Relaxed structures from a DFT study of interstitial N at the Si core of the basal 30° Shockley partial in SiC (P63mc)

They can include metastable forms and reference structures, such as a clean host or a free molecule. Learned potentials proposed many of the starting structures, and made any amorphous part.

The defect in the perfect supercell (C448NSi448, charge -3), relaxed in r2SCAN:
897
Lattice="18.6574 -20.1532 -1.5388 18.6574 20.1532 1.5388 0 0 12.3107" pbc="T T T"
Si 17.756 -17.59 -0.001
C 17.759 -15.702 -0.002
Si 15.986 -15.099 -0.003
Si 21.326 -15.105 -0.002
C 15.987 -13.212 -0.001
C 21.324 -13.213 0
Si 14.212 -12.588 0
Si 19.547 -12.586 0
Si 24.877 -12.591 0.001
C 14.215 -10.695 0.003
C 19.548 -10.691 0.003
C 24.88 -10.697 0.003
Si 10.662 -10.077 0.002
Si 15.992 -10.07 0.003
Si 21.325 -10.071 0.002
Si 26.656 -10.076 0.002
C 10.662 -8.19 0
C 15.992 -8.183 0
C 21.324 -8.183 0
C 26.655 -8.187 0
Si 7.112 -7.566 -0.002
Si 12.438 -7.556 0
Si 17.769 -7.554 0
Si 23.101 -7.555 -0.001
Si 28.432 -7.558 -0.001
C 7.117 -5.673 -0.006
C 12.438 -5.662 -0.004
C 17.767 -5.66 -0.004
C 23.098 -5.661 -0.004
C 28.43 -5.664 -0.004
Si 5.339 -5.052 0
Si 10.661 -5.04 -0.003
Si 15.99 -5.037 -0.003
Si 21.322 -5.038 -0.004
Si 26.654 -5.039 -0.004
Si 31.986 -5.04 -0.004
C 5.342 -3.162 -0.001
C 10.663 -3.152 0
C 21.323 -3.15 -0.001
C 26.654 -3.151 -0.001
C 31.985 -3.151 -0.002
C 15.992 -3.15 0
Si 3.549 -2.535 0.024
Si 8.885 -2.521 0.001
Si 14.215 -2.519 0.001
Si 19.547 -2.52 0
Si 24.878 -2.52 0
Si 30.21 -2.519 -0.001
C 3.585 -0.621 -0.005
C 8.889 -0.626 0.002
C 14.217 -0.626 0.004
C 19.548 -0.627 0.004
C 24.878 -0.627 0.003
C 30.205 -0.625 0.001
C 35.512 -0.62 -0.016
Si 5.336 0.006 0
Si 10.662 -0.002 0.002
Si 15.993 -0.003 0.003
Si 21.325 -0.003 0.003
Si 26.655 -0.003 0.002
Si 31.983 0 0
Si 20.437 -17.617 1.526
C 15.1 -15.729 1.537
C 20.432 -15.716 1.538
Si 18.654 -15.099 1.541
C 13.324 -13.222 1.538
C 18.656 -13.21 1.54
C 23.991 -13.217 1.542
Si 16.879 -12.584 1.539
Si 22.212 -12.588 1.54
C 11.551 -10.7 1.542
C 16.881 -10.691 1.542
C 22.214 -10.693 1.542
Si 13.327 -10.073 1.541
Si 18.66 -10.07 1.541
Si 23.991 -10.074 1.542
C 7.999 -8.196 1.539
C 13.327 -8.185 1.539
C 18.658 -8.182 1.539
C 23.99 -8.186 1.539
C 29.32 -8.19 1.539
Si 9.774 -7.56 1.539
Si 15.103 -7.555 1.539
Si 20.435 -7.554 1.538
Si 25.767 -7.557 1.538
C 9.775 -5.666 1.536
C 15.102 -5.661 1.535
C 20.433 -5.66 1.535
C 25.764 -5.663 1.534
C 31.095 -5.665 1.535
Si 7.997 -5.043 1.537
Si 13.325 -5.038 1.536
Si 18.656 -5.037 1.535
Si 23.987 -5.039 1.535
Si 29.319 -5.04 1.535
C 8.001 -3.154 1.539
C 13.327 -3.15 1.539
C 23.989 -3.151 1.538
C 29.32 -3.151 1.537
C 18.657 -3.15 1.539
Si 6.219 -2.522 1.539
Si 11.549 -2.52 1.54
Si 16.88 -2.52 1.54
Si 22.212 -2.52 1.539
Si 27.543 -2.521 1.538
Si 32.876 -2.518 1.538
N 1.497 -1.344 1.543
C 6.229 -0.624 1.541
C 11.553 -0.626 1.542
C 16.883 -0.626 1.543
C 22.213 -0.627 1.542
C 27.543 -0.626 1.541
C 32.867 -0.623 1.54
C 0.742 -0.132 1.54
Si 2.638 -0.018 1.54
Si 7.997 -0.001 1.541
Si 13.328 -0.002 1.542
Si 18.659 -0.003 1.542
Si 23.99 -0.003 1.541
Si 29.319 -0.001 1.54
Si 34.648 0.001 1.54
C 2.706 1.939 1.539
C 8 1.89 1.54
C 13.327 1.886 1.54
C 18.657 1.884 1.539
C 23.988 1.884 1.538
C 29.318 1.887 1.538
C 34.644 1.898 1.538
Si 4.453 2.545 1.539
Si 9.773 2.518 1.54
Si 15.103 2.515 1.539
Si 20.434 2.513 1.538
Si 25.765 2.515 1.537
Si 31.095 2.519 1.537
C 4.457 4.442 1.537
C 9.773 4.414 1.536
C 15.101 4.409 1.535
C 20.432 4.406 1.534
C 25.763 4.409 1.534
C 31.093 4.416 1.535
Si 7.996 5.04 1.537
Si 13.324 5.034 1.536
Si 18.655 5.03 1.535
Si 23.987 5.031 1.534
Si 29.317 5.037 1.535
C 7.997 6.929 1.539
C 13.325 6.922 1.539
C 18.656 6.916 1.538
C 23.989 6.917 1.537
C 29.318 6.926 1.538
Si 16.879 7.548 1.539
Si 22.212 7.545 1.538
Si 11.549 7.555 1.54
Si 27.542 7.554 1.538
C 11.551 9.449 1.542
C 16.88 9.439 1.542
C 22.216 9.436 1.54
C 27.544 9.447 1.541
Si 13.328 10.072 1.541
Si 18.658 10.059 1.54
Si 23.994 10.058 1.536
C 18.656 11.94 1.536
C 23.999 11.937 1.53
C 13.327 11.961 1.539
Si 15.105 12.589 1.538
Si 20.437 12.561 1.533
C 20.436 14.441 1.532
C 15.103 14.484 1.535
Si 18.647 15.054 1.521
C 18.639 16.923 1.53
Si 16.894 17.63 1.544
Si 18.588 -20.021 1.582
C 18.619 -18.154 1.575
Si 17.75 -17.581 3.098
C 17.754 -15.697 3.091
Si 15.982 -15.096 3.08
Si 21.32 -15.107 3.074
C 15.986 -13.211 3.078
C 21.324 -13.216 3.079
Si 14.211 -12.588 3.078
Si 19.547 -12.585 3.079
Si 24.877 -12.592 3.08
C 14.215 -10.694 3.081
C 19.549 -10.691 3.081
C 24.88 -10.697 3.082
Si 10.662 -10.077 3.081
Si 15.992 -10.071 3.08
Si 21.326 -10.071 3.08
Si 26.656 -10.076 3.081
C 10.663 -8.19 3.079
C 15.992 -8.183 3.078
C 21.324 -8.183 3.078
C 26.655 -8.188 3.078
Si 7.112 -7.567 3.08
Si 12.438 -7.556 3.078
Si 17.769 -7.553 3.077
Si 23.101 -7.555 3.077
Si 28.432 -7.558 3.077
C 7.117 -5.673 3.078
C 12.438 -5.662 3.075
C 17.767 -5.66 3.074
C 23.099 -5.661 3.073
C 28.43 -5.664 3.074
Si 5.339 -5.052 3.073
Si 10.661 -5.04 3.076
Si 15.99 -5.037 3.075
Si 21.322 -5.038 3.074
Si 26.654 -5.039 3.074
Si 31.986 -5.04 3.075
C 5.342 -3.162 3.079
C 10.663 -3.152 3.079
C 21.323 -3.15 3.077
C 26.654 -3.151 3.076
C 31.985 -3.151 3.076
C 15.992 -3.15 3.078
Si 3.549 -2.535 3.053
Si 8.885 -2.521 3.079
Si 14.215 -2.519 3.079
Si 19.547 -2.519 3.078
Si 24.878 -2.52 3.077
Si 30.21 -2.52 3.077
C 3.586 -0.62 3.085
C 8.889 -0.626 3.081
C 14.217 -0.626 3.082
C 19.548 -0.626 3.082
C 24.878 -0.627 3.08
C 30.205 -0.625 3.08
C 35.512 -0.62 3.096
Si 5.336 0.006 3.081
Si 10.662 -0.002 3.081
Si 15.993 -0.003 3.081
Si 21.325 -0.003 3.08
Si 26.655 -0.003 3.08
Si 31.983 0 3.079
C 5.341 1.899 3.078
C 10.663 1.887 3.079
C 15.992 1.885 3.079
C 21.323 1.884 3.078
C 26.653 1.885 3.077
C 31.981 1.891 3.077
Si 7.109 2.522 3.079
Si 12.437 2.516 3.079
Si 17.768 2.514 3.078
Si 23.099 2.514 3.076
Si 28.43 2.517 3.076
Si 33.759 2.526 3.078
C 7.111 4.419 3.077
C 12.437 4.411 3.075
C 17.766 4.407 3.074
C 23.098 4.407 3.073
C 28.428 4.412 3.073
Si 5.334 5.047 3.076
Si 10.66 5.036 3.076
Si 15.989 5.031 3.075
Si 21.321 5.029 3.074
Si 26.652 5.033 3.073
Si 31.981 5.041 3.075
C 10.661 6.925 3.078
C 15.99 6.918 3.078
C 21.323 6.915 3.077
C 26.654 6.921 3.077
Si 19.546 7.545 3.078
Si 24.878 7.548 3.077
Si 8.884 7.558 3.079
Si 14.214 7.551 3.078
Si 30.206 7.558 3.077
C 14.215 9.444 3.08
C 19.548 9.436 3.08
C 24.881 9.44 3.08
C 8.887 9.453 3.081
Si 10.664 10.075 3.08
Si 15.992 10.064 3.08
Si 21.328 10.056 3.08
Si 26.656 10.07 3.08
C 15.989 11.949 3.078
C 21.331 11.938 3.078
Si 23.125 12.547 3.078
Si 12.44 12.593 3.077
Si 17.767 12.569 3.077
C 23.152 14.411 3.075
C 17.762 14.454 3.075
Si 21.383 14.988 3.075
Si 15.995 15.108 3.075
C 21.439 16.793 3.077
C 15.991 17.002 3.076
Si 19.633 17.282 3.077
Si 18.656 -20.149 4.608
C 18.65 -18.253 4.616
Si 20.431 -17.631 4.612
C 15.095 -15.731 4.616
C 20.429 -15.731 4.613
Si 18.654 -15.097 4.62
C 13.324 -13.222 4.616
C 18.659 -13.21 4.619
C 23.988 -13.223 4.617
Si 16.88 -12.586 4.617
Si 22.212 -12.59 4.617
C 11.551 -10.7 4.62
C 16.882 -10.692 4.62
C 22.215 -10.695 4.62
Si 13.327 -10.074 4.62
Si 18.66 -10.07 4.619
Si 23.991 -10.074 4.619
C 8 -8.195 4.62
C 13.327 -8.186 4.618
C 18.658 -8.182 4.617
C 23.99 -8.185 4.617
C 29.32 -8.19 4.617
Si 9.774 -7.559 4.618
Si 15.103 -7.554 4.616
Si 20.435 -7.554 4.616
Si 25.767 -7.557 4.616
C 9.775 -5.665 4.615
C 15.102 -5.66 4.613
C 20.433 -5.66 4.612
C 25.764 -5.663 4.612
C 31.095 -5.665 4.613
Si 7.997 -5.041 4.615
Si 13.325 -5.038 4.614
Si 18.656 -5.037 4.613
Si 23.987 -5.039 4.612
Si 29.319 -5.04 4.613
C 8 -3.153 4.619
C 13.327 -3.15 4.617
C 23.989 -3.151 4.615
C 29.319 -3.151 4.615
C 18.657 -3.15 4.616
Si 6.219 -2.522 4.613
Si 11.549 -2.52 4.618
Si 16.881 -2.52 4.617
Si 22.212 -2.52 4.616
Si 27.543 -2.521 4.616
Si 32.876 -2.52 4.616
C 0.873 -0.612 4.591
C 6.229 -0.625 4.621
C 11.553 -0.626 4.621
C 16.883 -0.626 4.62
C 22.213 -0.627 4.62
C 27.542 -0.627 4.619
C 32.86 -0.624 4.624
Si 2.665 -0.003 4.593
Si 7.998 -0.002 4.621
Si 13.328 -0.002 4.62
Si 18.659 -0.003 4.62
Si 23.99 -0.003 4.619
Si 29.318 -0.002 4.618
Si 34.635 0.003 4.625
C 2.661 1.894 4.611
C 7.999 1.889 4.619
C 13.327 1.886 4.618
C 18.657 1.884 4.617
C 23.988 1.884 4.616
C 29.317 1.887 4.616
C 34.64 1.9 4.622
Si 4.439 2.52 4.611
Si 9.772 2.517 4.618
Si 15.103 2.515 4.617
Si 20.434 2.513 4.616
Si 25.765 2.515 4.615
Si 31.093 2.52 4.615
C 4.441 4.42 4.613
C 9.773 4.413 4.615
C 15.101 4.409 4.613
C 20.432 4.406 4.612
C 25.763 4.409 4.612
C 31.092 4.416 4.613
Si 7.995 5.038 4.615
Si 13.324 5.034 4.614
Si 18.655 5.03 4.613
Si 23.986 5.031 4.613
Si 29.316 5.037 4.613
C 7.997 6.928 4.618
C 13.325 6.922 4.617
C 18.656 6.916 4.617
C 23.989 6.917 4.616
C 29.318 6.926 4.616
Si 16.879 7.548 4.617
Si 22.212 7.545 4.617
Si 11.549 7.555 4.617
Si 27.542 7.554 4.617
C 11.551 9.449 4.62
C 16.88 9.439 4.62
C 22.216 9.436 4.621
C 27.544 9.448 4.62
Si 13.328 10.072 4.619
Si 18.658 10.058 4.62
Si 23.994 10.058 4.624
C 18.656 11.94 4.619
C 23.998 11.938 4.626
C 13.327 11.961 4.617
Si 15.105 12.589 4.616
Si 20.437 12.562 4.622
C 20.436 14.441 4.618
C 15.103 14.484 4.614
Si 18.647 15.054 4.629
C 18.639 16.922 4.623
Si 16.894 17.63 4.61
Si 3.545 -2.519 6.147
Si 21.32 15.105 6.146
C 21.317 16.997 6.144
Si 19.541 17.637 6.12
Si 17.768 -17.627 6.155
C 17.764 -15.728 6.153
Si 15.988 -15.108 6.153
Si 21.319 -15.112 6.154
C 15.991 -13.219 6.155
C 21.323 -13.22 6.155
Si 14.214 -12.591 6.155
Si 19.549 -12.583 6.155
Si 24.876 -12.594 6.156
C 14.217 -10.697 6.158
C 19.55 -10.69 6.158
C 24.88 -10.699 6.158
Si 10.663 -10.077 6.158
Si 15.993 -10.071 6.158
Si 21.326 -10.07 6.158
Si 26.656 -10.076 6.158
C 10.663 -8.189 6.157
C 15.992 -8.183 6.156
C 21.324 -8.183 6.155
C 26.655 -8.188 6.155
Si 7.108 -7.561 6.155
Si 12.438 -7.556 6.156
Si 17.769 -7.553 6.155
Si 23.101 -7.555 6.155
Si 28.431 -7.558 6.155
C 7.106 -5.666 6.153
C 12.438 -5.662 6.153
C 17.767 -5.66 6.151
C 23.099 -5.661 6.151
C 28.429 -5.664 6.151
Si 5.327 -5.041 6.151
Si 10.66 -5.039 6.154
Si 15.991 -5.037 6.152
Si 21.322 -5.038 6.151
Si 26.653 -5.039 6.151
Si 31.984 -5.04 6.152
C 5.327 -3.153 6.153
C 10.662 -3.151 6.157
C 21.323 -3.15 6.154
C 26.654 -3.151 6.154
C 31.984 -3.152 6.154
C 15.992 -3.15 6.156
Si 8.884 -2.52 6.157
Si 14.216 -2.519 6.156
Si 19.547 -2.519 6.156
Si 24.878 -2.52 6.155
Si 30.208 -2.52 6.155
C 3.545 -0.624 6.152
C 8.889 -0.625 6.16
C 14.218 -0.626 6.159
C 19.548 -0.626 6.159
C 24.878 -0.627 6.158
C 30.202 -0.625 6.159
C 35.533 -0.622 6.157
Si 5.324 -0.004 6.153
Si 10.662 -0.002 6.16
Si 15.994 -0.002 6.159
Si 21.325 -0.003 6.158
Si 26.654 -0.003 6.157
Si 31.978 0 6.159
C 5.327 1.889 6.154
C 10.662 1.887 6.157
C 15.992 1.885 6.156
C 21.323 1.883 6.155
C 26.652 1.885 6.154
C 31.977 1.89 6.157
Si 7.104 2.517 6.155
Si 12.437 2.516 6.157
Si 17.768 2.514 6.155
Si 23.099 2.514 6.154
Si 28.428 2.517 6.154
Si 33.753 2.525 6.156
C 7.105 4.414 6.153
C 12.436 4.411 6.153
C 17.766 4.408 6.152
C 23.097 4.407 6.151
C 28.427 4.412 6.151
Si 5.327 5.038 6.153
Si 10.659 5.035 6.154
Si 15.989 5.032 6.153
Si 21.321 5.03 6.152
Si 26.651 5.033 6.151
Si 31.979 5.041 6.153
C 10.661 6.925 6.156
C 15.991 6.919 6.156
C 21.323 6.916 6.155
C 26.654 6.921 6.155
Si 19.546 7.547 6.156
Si 24.878 7.548 6.157
Si 8.885 7.557 6.157
Si 14.214 7.552 6.156
Si 30.206 7.559 6.155
C 14.215 9.445 6.159
C 19.549 9.438 6.16
C 24.882 9.44 6.162
C 8.887 9.452 6.159
Si 10.664 10.075 6.158
Si 15.992 10.066 6.158
Si 21.328 10.06 6.16
Si 26.657 10.071 6.159
C 21.328 11.943 6.161
C 15.989 11.951 6.156
Si 12.44 12.593 6.155
Si 17.767 12.572 6.162
Si 23.102 12.584 6.154
C 17.76 14.457 6.166
C 23.1 14.48 6.15
Si 15.993 15.109 6.154
C 15.994 16.999 6.152
Si 18.655 -20.149 7.704
C 18.65 -18.253 7.694
Si 20.431 -17.631 7.699
C 15.095 -15.731 7.689
C 20.43 -15.731 7.693
Si 18.655 -15.097 7.686
C 13.324 -13.222 7.693
C 18.659 -13.21 7.69
C 23.988 -13.224 7.694
Si 16.88 -12.586 7.694
Si 22.212 -12.59 7.694
C 11.552 -10.7 7.697
C 16.882 -10.692 7.697
C 22.215 -10.695 7.696
Si 13.328 -10.073 7.696
Si 18.66 -10.07 7.697
Si 23.991 -10.074 7.696
C 7.998 -8.192 7.695
C 13.327 -8.186 7.694
C 18.658 -8.182 7.694
C 23.99 -8.186 7.694
C 29.32 -8.19 7.694
Si 9.773 -7.558 7.694
Si 15.104 -7.555 7.694
Si 20.435 -7.554 7.694
Si 25.767 -7.557 7.693
C 9.771 -5.664 7.691
C 15.102 -5.661 7.691
C 20.433 -5.66 7.69
C 25.764 -5.663 7.69
C 31.093 -5.665 7.69
Si 7.992 -5.04 7.692
Si 13.325 -5.038 7.691
Si 18.656 -5.037 7.691
Si 23.987 -5.039 7.69
Si 29.318 -5.04 7.691
C 7.993 -3.151 7.694
C 13.328 -3.15 7.694
C 23.988 -3.151 7.693
C 29.318 -3.152 7.693
C 18.658 -3.15 7.694
Si 6.212 -2.521 7.695
Si 11.55 -2.52 7.695
Si 16.881 -2.519 7.695
Si 22.212 -2.52 7.694
Si 27.542 -2.521 7.693
Si 32.875 -2.519 7.693
C 0.882 -0.621 7.695
C 6.215 -0.625 7.696
C 11.554 -0.626 7.698
C 16.883 -0.626 7.698
C 22.213 -0.627 7.698
C 27.54 -0.627 7.697
C 32.87 -0.624 7.695
Si 2.662 -0.001 7.695
Si 7.993 -0.003 7.697
Si 13.329 -0.002 7.697
Si 18.659 -0.003 7.697
Si 23.99 -0.003 7.697
Si 29.315 -0.001 7.696
Si 34.649 0.003 7.695
C 2.66 1.892 7.694
C 7.994 1.887 7.695
C 13.327 1.886 7.695
C 18.657 1.884 7.695
C 23.988 1.884 7.694
C 29.314 1.888 7.693
C 34.644 1.895 7.693
Si 4.438 2.517 7.694
Si 9.77 2.517 7.695
Si 15.103 2.515 7.695
Si 20.434 2.513 7.694
Si 25.764 2.515 7.693
Si 31.09 2.52 7.693
C 4.439 4.416 7.692
C 9.771 4.412 7.692
C 15.101 4.409 7.691
C 20.432 4.406 7.69
C 25.762 4.409 7.689
C 31.089 4.416 7.69
Si 7.993 5.036 7.692
Si 13.325 5.034 7.692
Si 18.655 5.031 7.691
Si 23.986 5.031 7.69
Si 29.314 5.037 7.691
C 7.996 6.927 7.694
C 13.326 6.922 7.695
C 18.657 6.917 7.694
C 23.988 6.918 7.694
C 29.317 6.926 7.693
Si 22.212 7.548 7.695
Si 11.55 7.555 7.695
Si 16.88 7.55 7.695
Si 27.542 7.555 7.694
C 11.552 9.45 7.697
C 16.883 9.443 7.698
C 22.216 9.439 7.699
C 27.545 9.448 7.698
Si 13.328 10.073 7.697
Si 18.661 10.065 7.698
Si 23.991 10.069 7.698
C 18.661 11.95 7.697
C 13.327 11.961 7.694
C 23.991 11.957 7.696
Si 15.104 12.591 7.694
Si 20.436 12.587 7.694
C 15.101 14.486 7.692
C 20.434 14.482 7.691
Si 18.658 15.112 7.69
C 18.659 17.003 7.684
Si 16.884 17.634 7.691
Si 17.75 -17.581 9.211
C 17.755 -15.697 9.215
Si 15.982 -15.097 9.226
Si 21.32 -15.107 9.233
C 15.986 -13.211 9.232
C 21.324 -13.216 9.231
Si 14.212 -12.588 9.232
Si 19.547 -12.585 9.232
Si 24.877 -12.592 9.232
C 14.215 -10.695 9.236
C 19.549 -10.691 9.235
C 24.88 -10.697 9.235
Si 10.663 -10.077 9.235
Si 15.992 -10.071 9.235
Si 21.326 -10.071 9.235
Si 26.656 -10.076 9.235
C 10.663 -8.189 9.233
C 15.992 -8.183 9.233
C 21.324 -8.183 9.233
C 26.655 -8.188 9.233
Si 7.108 -7.561 9.233
Si 12.438 -7.556 9.232
Si 17.769 -7.554 9.233
Si 23.101 -7.555 9.232
Si 28.431 -7.558 9.232
C 7.106 -5.666 9.23
C 12.438 -5.662 9.229
C 17.767 -5.66 9.229
C 23.099 -5.661 9.229
C 28.429 -5.664 9.229
Si 5.327 -5.041 9.233
Si 10.661 -5.039 9.23
Si 15.991 -5.037 9.23
Si 21.322 -5.038 9.229
Si 26.653 -5.039 9.229
Si 31.984 -5.04 9.229
C 5.327 -3.153 9.235
C 10.662 -3.151 9.232
C 21.323 -3.15 9.232
C 26.653 -3.152 9.232
C 31.984 -3.152 9.231
C 15.992 -3.15 9.233
Si 3.545 -2.519 9.241
Si 8.884 -2.52 9.233
Si 14.216 -2.519 9.234
Si 19.547 -2.519 9.233
Si 24.878 -2.52 9.233
Si 30.208 -2.52 9.232
C 3.545 -0.624 9.238
C 8.888 -0.625 9.234
C 14.218 -0.626 9.237
C 19.548 -0.626 9.237
C 24.878 -0.627 9.236
C 30.202 -0.625 9.233
C 35.533 -0.622 9.233
Si 5.324 -0.004 9.239
Si 10.662 -0.002 9.235
Si 15.994 -0.003 9.236
Si 21.325 -0.003 9.236
Si 26.653 -0.003 9.235
Si 31.978 0 9.231
C 5.327 1.889 9.235
C 10.662 1.887 9.233
C 15.992 1.885 9.234
C 21.323 1.883 9.233
C 26.652 1.885 9.232
C 31.977 1.89 9.23
Si 7.103 2.517 9.235
Si 12.437 2.517 9.233
Si 17.768 2.514 9.233
Si 23.099 2.514 9.232
Si 28.428 2.518 9.232
Si 33.753 2.525 9.229
C 7.105 4.414 9.231
C 12.436 4.411 9.23
C 17.766 4.408 9.229
C 23.097 4.407 9.228
C 28.426 4.412 9.229
Si 5.327 5.038 9.232
Si 10.659 5.036 9.23
Si 15.989 5.032 9.23
Si 21.32 5.03 9.229
Si 26.651 5.034 9.229
Si 31.979 5.041 9.229
C 10.661 6.925 9.233
C 15.991 6.92 9.233
C 21.323 6.916 9.232
C 26.653 6.922 9.232
Si 19.547 7.548 9.233
Si 8.885 7.558 9.233
Si 14.215 7.553 9.233
Si 24.877 7.551 9.233
Si 30.206 7.559 9.232
C 14.217 9.448 9.236
C 19.55 9.439 9.236
C 24.881 9.445 9.236
C 8.887 9.452 9.236
Si 10.664 10.075 9.235
Si 15.995 10.071 9.236
Si 21.327 10.068 9.235
Si 26.656 10.073 9.236
C 15.994 11.959 9.233
C 21.325 11.955 9.233
Si 12.439 12.593 9.232
Si 17.772 12.59 9.232
Si 23.101 12.59 9.233
C 17.77 14.486 9.23
C 23.098 14.485 9.23
Si 15.993 15.113 9.23
Si 21.32 15.112 9.231
C 15.993 17.002 9.232
C 21.32 17.001 9.232
Si 19.542 17.634 9.232
Si 18.589 -20.022 10.731
C 18.619 -18.155 10.735
Si 20.437 -17.618 10.784
C 15.1 -15.729 10.767
C 20.432 -15.716 10.769
Si 18.654 -15.099 10.765
C 13.324 -13.222 10.771
C 18.656 -13.21 10.77
C 23.991 -13.217 10.769
Si 16.879 -12.585 10.771
Si 22.212 -12.588 10.772
C 11.551 -10.7 10.775
C 16.881 -10.691 10.775
C 22.214 -10.693 10.774
Si 13.327 -10.073 10.774
Si 18.66 -10.07 10.774
Si 23.991 -10.074 10.774
C 8 -8.195 10.77
C 13.327 -8.185 10.772
C 18.658 -8.182 10.772
C 23.99 -8.185 10.772
C 29.32 -8.19 10.772
Si 9.774 -7.56 10.771
Si 15.103 -7.554 10.771
Si 20.435 -7.555 10.771
Si 25.767 -7.557 10.771
C 9.775 -5.665 10.767
C 15.102 -5.66 10.768
C 20.433 -5.66 10.767
C 25.764 -5.662 10.768
C 31.095 -5.665 10.768
Si 7.997 -5.041 10.769
Si 13.325 -5.038 10.769
Si 18.656 -5.037 10.768
Si 23.987 -5.039 10.768
Si 29.319 -5.04 10.768
C 8 -3.153 10.77
C 13.327 -3.15 10.772
C 23.989 -3.151 10.771
C 29.319 -3.151 10.77
C 18.657 -3.15 10.772
Si 6.219 -2.522 10.776
Si 11.549 -2.52 10.772
Si 16.881 -2.52 10.773
Si 22.212 -2.52 10.772
Si 27.543 -2.521 10.771
Si 32.876 -2.52 10.77
C 0.873 -0.612 10.798
C 6.229 -0.626 10.771
C 11.553 -0.626 10.775
C 16.883 -0.626 10.776
C 22.213 -0.627 10.775
C 27.542 -0.627 10.774
C 32.86 -0.624 10.767
Si 2.665 -0.003 10.798
Si 7.998 -0.002 10.772
Si 13.328 -0.002 10.775
Si 18.659 -0.003 10.775
Si 23.99 -0.003 10.774
Si 29.318 -0.001 10.773
Si 34.635 0.003 10.765
C 2.66 1.894 10.778
C 7.999 1.889 10.771
C 13.327 1.886 10.773
C 18.657 1.884 10.772
C 23.988 1.884 10.771
C 29.317 1.887 10.771
C 34.639 1.9 10.764
Si 4.439 2.52 10.778
Si 9.772 2.517 10.772
Si 15.103 2.515 10.772
Si 20.434 2.513 10.771
Si 25.764 2.515 10.771
Si 31.093 2.52 10.77
C 4.441 4.42 10.772
C 9.772 4.413 10.768
C 15.101 4.409 10.768
C 20.431 4.406 10.767
C 25.763 4.409 10.767
C 31.092 4.416 10.768
Si 7.995 5.038 10.769
Si 13.324 5.034 10.769
Si 18.655 5.031 10.768
Si 23.986 5.031 10.768
Si 29.316 5.037 10.768
C 7.997 6.928 10.771
C 13.326 6.923 10.771
C 18.656 6.917 10.771
C 23.988 6.918 10.77
C 29.318 6.926 10.771
Si 22.212 7.548 10.771
Si 11.549 7.555 10.772
Si 16.88 7.55 10.772
Si 27.542 7.555 10.771
C 11.552 9.45 10.775
C 16.883 9.443 10.774
C 22.216 9.439 10.773
C 27.545 9.448 10.774
Si 13.328 10.073 10.774
Si 18.661 10.065 10.773
Si 23.991 10.069 10.773
C 18.661 11.95 10.769
C 13.327 11.961 10.771
C 23.991 11.957 10.771
Si 15.104 12.591 10.771
Si 20.436 12.587 10.771
C 15.101 14.486 10.768
C 20.434 14.482 10.77
Si 18.658 15.112 10.77
C 18.659 17.003 10.78
Si 16.884 17.634 10.774
C 5.341 1.899 12.312
C 10.662 1.887 12.311
C 15.992 1.885 12.312
C 21.323 1.883 12.311
C 26.653 1.885 12.31
C 31.981 1.89 12.309
Si 7.109 2.522 12.31
Si 12.437 2.516 12.311
Si 17.768 2.514 12.31
Si 23.099 2.514 12.31
Si 28.43 2.517 12.309
Si 33.759 2.526 12.308
C 7.111 4.419 12.307
C 12.436 4.411 12.307
C 17.766 4.408 12.306
C 23.097 4.407 12.306
C 28.428 4.412 12.306
Si 5.334 5.047 12.309
Si 10.659 5.036 12.308
Si 15.989 5.032 12.307
Si 21.321 5.029 12.306
Si 26.652 5.033 12.307
Si 31.981 5.041 12.307
C 10.661 6.925 12.311
C 15.99 6.919 12.31
C 21.323 6.916 12.309
C 26.654 6.921 12.309
Si 19.546 7.547 12.31
Si 24.878 7.548 12.308
Si 8.884 7.558 12.311
Si 14.214 7.552 12.311
Si 30.206 7.559 12.31
C 14.215 9.445 12.313
C 19.549 9.438 12.312
C 24.882 9.439 12.309
C 8.887 9.453 12.313
Si 10.664 10.075 12.313
Si 15.993 10.066 12.313
Si 21.328 10.06 12.31
Si 26.657 10.071 12.312
C 21.328 11.943 12.306
C 15.989 11.952 12.31
Si 12.44 12.593 12.31
Si 17.767 12.572 12.303
Si 23.102 12.584 12.311
C 17.761 14.457 12.294
C 23.1 14.48 12.311
Si 15.992 15.109 12.306
Si 21.32 15.105 12.316
C 15.994 16.999 12.311
C 21.317 16.997 12.32
Si 19.541 17.636 12.344
